{"compound": "α-cristobalite SiO2 (101) with silanol number α_OH = 4.9 nm⁻² (single silanols)", "system": "S atom (in C12H15HfS; bonded to H and Hf; accepting 2 H bonds from O) of the adsorbed product of the step O-Hf(MeCp)2(OMe)* + H2S → O-Hf(MeCp)2(SH)* + MeOH (earlier: Hf(MeCp)2Me(OMe) binds at O-H and loses Me as CH4), θ = 0.61 nm⁻²", "method": "r2SCAN on r2SCAN+rVV10 geometries", "remark": "the product may have lower forms", "ground-state q_Bader(S) [e]": -0.56, "final-state partial charge on S from Bader analysis, including the charge of the core hole [e]": -0.34, "number of electrons gained by the adsorbate on core-hole formation from Bader analysis, which overestimates the charge transfer": 0.13}
{"compound": "hydroxylated (-111) face of monoclinic-phase HfO2 bearing 2.3 terminal and 2.3 bridging OH groups per square nanometer", "system": "Hf atom (in C5H6HfO; bonded to O and 5 C, and to 3 O of the surface) of the adsorbed product of the step (O)2Hf(C5H5)(NMe2)* + H2O → (O)2Hf(C5H5)(OH)* + HNMe2 (earlier: HfCp(NMe2)3 binds at O-H and loses NMe2 as HNMe2, then the grafted group loses NMe2 as HNMe2 to another O-H), θ = 0.76 nm⁻²", "method": "r2SCAN+rVV10", "remark": "the product may have lower forms", "length of the Hf–O bond [Å]": 2.14, "d_min(Hf–C) [Å]": 2.49, "longest Hf-C bond distance [Å]": 2.54, "distance from Hf to the nearest surface O atom [Å]": 1.93, "longest Hf–O bond length to the surface [Å]": 2.22, "height above the topmost non-hydrogen atom of the adsorbate-free surface [Å]": 0.5}
{"compound": "polycrystalline NiAl line of CsCl type with a 0.5 nm non-conducting liner", "system": "aspect ratio 2, 295 K, diffuse walls, grain length = line width", "method": "PBEsol + a Boltzmann-Landauer line model", "remark": "not checked against measurements; some of the line model's inputs missed their lab checks; the grain boundaries' resistance may not be converged; the grain boundaries' resistance may depend on the cell", "resistance per unit length for a 8 nm wide trench [Ω/μm]": 2190, "resistance per unit length for a 10 nm wide trench [Ω/μm]": 1130, "resistance per unit length for a 15 nm wide trench [Ω/μm]": 358, "resistance per unit length for a 20 nm wide trench [Ω/μm]": 164, "resistance per unit length for a 50 nm wide trench [Ω/μm]": 16.5}
{"compound": "zincblende AlP", "system": "Ti_Al defect, charge state +1, free-carrier scattering neglected", "method": "r2SCAN + T-matrix and Boltzmann transport", "remark": "this method missed its lab check on dopants that give free carriers; the defect's scattering is probably a little low", "concentration of defects at which the phonon thermal conductivity at room temperature falls by 10% [cm⁻³]": 1e+19, "concentration of defects at which the phonon thermal conductivity at room temperature falls by 50% [cm⁻³]": 1.4e+20}
{"compound": "gas-phase reaction CH2CHCHCHCCH → CH2CHCHCCCH + H", "method": "a collision-limit estimate on CCSD(T)//PBE0-D3(BJ) with Lindemann falloff", "remark": "not checked against measurements", "log10 of an upper bound on the rate constant in s⁻¹ at 300 °C, in 100 Pa of N2": -21.8}
{"compound": "Ge–N bond cleavage in Ge(OH)3-NHGe(OH)3 (a cluster model of an oxidized germanium nitride surface) by HCl in aqueous solution", "system": "extra explicit H2O: 3, etchant: 1 mol/L, preassociated, mechanism: associative", "method": "r2SCAN-D4/SMD//B3LYP-D4", "remark": "this method missed its lab check", "activation free energy at 25 °C (largest rise from the reactants or any earlier minimum) [kJ/mol]": 29.0, "log10(k_Eyring/s⁻¹) per bond at 25 °C with 1 mol/L pre-associated etchant": 7.7}
{"compound": "gaseous Zn(NCO)", "system": "name: (isocyanato)zinc", "method": "PBE0-D3(BJ)//ωB97X-D3(BJ)", "remark": "not checked against measurements", "VIE [eV]": 9.19, "adiabatic IE [eV]": 8.93, "EA (vertical) [eV]": 1.89, "adiabatic electron affinity [eV]": 2.16, "vertical electron detachment energy of the anion [eV]": 2.65}
{"compound": "NaCl-type BiSc", "method": "r2SCAN + Boltzmann transport with electron-phonon scattering", "remark": "this method missed its lab check; without dispersion, so weakly bound layers or chains may lie too far apart", "phonon-limited electrical resistivity at 295 K [μΩ·cm]": 19.6, "electron mean free path at 295 K, ρλ/ρ_ph [nm]": 27.3}
{"compound": "amorphous indium gallium zinc oxide with an atomic ratio of In:Ga:Zn = 2:1:3", "system": "O atom (bonded to 1 In and 3 Zn; 2.98 Å from the defect) at an O vacancy holding one H (charge +1; as H on metal; the missing O was bonded to 2 In and 2 Zn; nearest metals In at 1.9 Å, Zn at 1.9 Å, In at 2.4 Å, Zn at 2.4 Å and Zn at 3.7 Å)", "method": "HSE06 on r2SCAN geometries", "remark": "such values missed their lab check; a learned potential made the glass", "oxygen-17 quadrupolar coupling C_Q [MHz]": -2.79}
{"compound": "Rh", "space_group": "Fm-3m", "system": "Mn_Rh defect", "method": "r2SCAN", "remark": "the same calculation in PBEsol missed its lab check", "defect relaxation volume [Å3]": 0.0, "strain derivative of the formation energy under tensile biaxial strain in the (111) plane [meV/%]": -1, "∂E_form/∂ε for [100] uniaxial loading with free lateral relaxation, tensile strain positive [meV/%]": 0}
{"compound": "elementary step SiH2I2* + * → SiHI2* + H* on tetragonal MoSi2(112) with Si termination", "method": "rev-vdW-DF2", "d_TS(Si-H), breaking bond [Å]": 1.58, "ν_imag of the transition state (magnitude, slab frozen) [1/cm]": 162, "q_ads(TS), net Bader charge [e]": -0.13, "zero-point energy correction to the forward activation energy [eV]": -0.07}
{"compound": "amorphous InGaZnO4 (cooled at 3 K/ps)", "system": "O atom (bonded to 1 In and 2 Zn at 1.89 to 2.09 Å), defect-free, quenched sample 1", "method": "r2SCAN", "remark": "such values missed their lab check; a learned potential made the glass", "oxygen-17 quadrupolar coupling C_Q [MHz]": 3.49, "quadrupolar asymmetry": 0.31}